Computed values

TiNbO4 [Pmma, No. 51]
functional: r2SCAN meta-GGA
cell volume per atom: 18.2 A^3/atom